Formula  Symmetry  Case  Method  VBM depth below vacuum [eV]
BiHfKO6Sr  F-43m, No. 216  (110)-oriented surface  r2SCAN  6.6
Be26PdSe27  F-43m, No. 216  (110)-oriented surface  r2SCAN  6.0
Cs2Ag2TiS4  P42/mcm  (001) surface  r2SCAN  2.3
CuTe2I  P21/c  (001) surface  r2SCAN+rVV10  5.4